Simulation summary

## tungsten monohydride (WH) (P6<sub>3</sub>/mmc)
HISS+SOC results
remark: without LO-TO splitting
maximum zone-center phonon frequency (no LO-TO splitting): 1067 1/cm

## RuScZnZr (F-43m)
revTPSS results
remark: doubtful
avg. Fermi velocity v<sub>F</sub>: 3.531 10⁵ m/s

## InGaAlN3 (P3m1)
vdW-DF-C09 results
average electron effective mass: 0.13 mₑ

## Al<sub>2</sub>InN<sub>5</sub>Sc<sub>2</sub> (I4mm)
LAK results
cell volume per atom: 10.8 Å³/atom